{"formula": "α-quartz SiO₂", "sg": "P3₂21", "case": "Ga-on-Si substitution next to a K interstitial defect, energetically preferred configuration in each charge state", "xc": "DFT-r2SCAN", "remark": "the supercell may bias an open shell's anisotropy; depends on the cell's size; not checked against measurements", "P_min (q = +1, EF at VBM), lowest principal value of the elastic dipole tensor Pij (P > 0 for expansion) [eV]": 1.3, "intermediate principal double-force moment of the defect (elastic dipole, positive = expansive), charge +1, Fermi level at the top of the valence band [eV]": 10.1, "highest elastic dipole principal value for the defect with charge +1, Fermi level at the top of the valence band (expansion positive) [eV]": 17.5}
{"formula": "4H-SiC", "case": "Cl-on-C substitution next to a N interstitial defect, energetically preferred configuration in each charge state", "xc": "DFT-HSE06", "remark": "not checked against measurements", "P_min (q = -1, EF at VBM), lowest principal value of the elastic dipole tensor Pij (P > 0 for expansion) [eV]": 11.1, "intermediate principal double-force moment of the defect (elastic dipole, positive = expansive), charge -1, Fermi level at the top of the valence band [eV]": 14.0, "highest elastic dipole principal value for the defect with charge -1, Fermi level at the top of the valence band (expansion positive) [eV]": 49.5}
{"formula": "theta-Al2O3", "sg": "C2/m", "case": "N on O's site next to a vacancy of O, in the lowest form on its migration path", "xc": "DFT-PBEsol", "remark": "a rival form or path lies close; not checked against measurements", "P_min (q = -1, EF at VBM), lowest principal value of the elastic dipole tensor Pij (P > 0 for expansion) [eV]": -1.8, "intermediate principal double-force moment of the defect (elastic dipole, positive = expansive), charge -1, Fermi level at the top of the valence band [eV]": 1.3, "highest elastic dipole principal value for the defect with charge -1, Fermi level at the top of the valence band (expansion positive) [eV]": 4.8}
{"formula": "monoclinic HfO2", "sg": "P21/c", "case": "Lu on Hf's site next to Sn on Hf's site, in its lowest form at each charge", "xc": "HSEsol", "remark": "the supercell may bias an open shell's anisotropy; not checked against measurements", "P_min (q = +1, EF at VBM), lowest principal value of the elastic dipole tensor Pij (P > 0 for expansion) [eV]": 3.3, "intermediate principal double-force moment of the defect (elastic dipole, positive = expansive), charge +1, Fermi level at the top of the valence band [eV]": 11.7, "highest elastic dipole principal value for the defect with charge +1, Fermi level at the top of the valence band (expansion positive) [eV]": 14.7}
{"formula": "cubic C", "sg": "Fd-3m", "case": "substitutional Be atom next to a substitutional O atom, energetically preferred configuration in each charge state", "xc": "DFT-r2SCAN", "lowest principal value of the force dipole tensor at defect charge q = 0 (positive when it dilates the crystal) [eV]": 7.1, "intermediate eigenvalue of the elastic dipole tensor in charge state 0 (positive for lattice expansion) [eV]": 14.6, "largest principal value of the elastic dipole tensor in charge state 0 (positive for lattice expansion) [eV]": 14.6}
{"formula": "β-Si3N4", "sg": "P63/m", "case": "Hf on Si's site next to a vacancy of N, in its lowest form at each charge", "xc": "DD-r2SCAN", "remark": "not checked against measurements", "P_min (q = +1, EF at VBM), lowest principal value of the elastic dipole tensor Pij (P > 0 for expansion) [eV]": 1.7, "intermediate principal double-force moment of the defect (elastic dipole, positive = expansive), charge +1, Fermi level at the top of the valence band [eV]": 9.8, "highest elastic dipole principal value for the defect with charge +1, Fermi level at the top of the valence band (expansion positive) [eV]": 14.5}
{"formula": "wurtzite ZnO", "sg": "P6₃mc", "case": "Cu-on-Zn substitution next to a S-on-O substitution, energetically preferred configuration in each charge state", "xc": "DFT-r2SCAN", "remark": "not checked against measurements", "P_min (q = +2, EF at VBM), lowest principal value of the elastic dipole tensor Pij (P > 0 for expansion) [eV]": 15.3, "intermediate principal double-force moment of the defect (elastic dipole, positive = expansive), charge +2, Fermi level at the top of the valence band [eV]": 22.5, "highest elastic dipole principal value for the defect with charge +2, Fermi level at the top of the valence band (expansion positive) [eV]": 23.9}
{"formula": "tetragonal ZrSiO₄", "sg": "I4₁/amd", "case": "N-on-O substitution next to an O vacancy, energetically preferred configuration in each charge state", "xc": "DD-r2SCAN", "remark": "not checked against measurements", "P_min (q = -1, EF at VBM), lowest principal value of the elastic dipole tensor Pij (P > 0 for expansion) [eV]": -3.2, "intermediate principal double-force moment of the defect (elastic dipole, positive = expansive), charge -1, Fermi level at the top of the valence band [eV]": 0.2, "highest elastic dipole principal value for the defect with charge -1, Fermi level at the top of the valence band (expansion positive) [eV]": 1.0}
{"formula": "zinc-blende GaP", "case": "N-on-P substitution next to a Si-on-Ga substitution, energetically preferred configuration in each charge state", "xc": "DD-r2SCAN", "remark": "the pair may not be bound; not checked against measurements", "P_min (q = +1, EF at VBM), lowest principal value of the elastic dipole tensor Pij (P > 0 for expansion) [eV]": -15.3, "intermediate principal double-force moment of the defect (elastic dipole, positive = expansive), charge +1, Fermi level at the top of the valence band [eV]": -13.5, "highest elastic dipole principal value for the defect with charge +1, Fermi level at the top of the valence band (expansion positive) [eV]": -13.5}
{"formula": "hexagonal La₂O₃", "case": "Ca interstitial defect, most stable configuration on the diffusion path", "xc": "DFT-r2SCAN", "remark": "not checked against measurements", "P_min (q = +2, EF at VBM), lowest principal value of the elastic dipole tensor Pij (P > 0 for expansion) [eV]": 8.3, "intermediate principal double-force moment of the defect (elastic dipole, positive = expansive), charge +2, Fermi level at the top of the valence band [eV]": 8.3, "highest elastic dipole principal value for the defect with charge +2, Fermi level at the top of the valence band (expansion positive) [eV]": 12.6}
{"formula": "wurtzite AlN", "sg": "P63mc", "case": "Ge on Al's site next to Zn on Al's site, in its lowest form at each charge", "xc": "DD-r2SCAN", "remark": "the pair may not be bound; not checked against measurements", "P_min (q = -2, EF at VBM), lowest principal value of the elastic dipole tensor Pij (P > 0 for expansion) [eV]": 13.9, "intermediate principal double-force moment of the defect (elastic dipole, positive = expansive), charge -2, Fermi level at the top of the valence band [eV]": 20.8, "highest elastic dipole principal value for the defect with charge -2, Fermi level at the top of the valence band (expansion positive) [eV]": 21.7}
{"formula": "BN", "sg": "F-43m", "case": "C on B's site next to O on N's site, in its lowest form at each charge", "xc": "DFT-r2SCAN", "remark": "not checked against measurements", "lowest principal value of the force dipole tensor at defect charge q = 0 (positive when it dilates the crystal) [eV]": -5.4, "intermediate eigenvalue of the elastic dipole tensor in charge state 0 (positive for lattice expansion) [eV]": -5.4, "largest principal value of the elastic dipole tensor in charge state 0 (positive for lattice expansion) [eV]": 22.5}